{"formula": "Ag₃AuF₁₂", "sg": "P1̄, no. 2", "xc": "PBEsol+U", "εs": 7.3}
{"formula": "YWN₃", "sg": "Pmc2₁, no. 26", "xc": "r2SCAN", "εs": 23.0}
{"formula": "BaCo(CO₃)F₂", "sg": "P6₃, no. 173", "xc": "r2SCAN+U and HSE06", "εs": 9.9}
{"formula": "LaYTeO6", "sg": "P-31c", "xc": "r2SCAN", "εs": 19.3}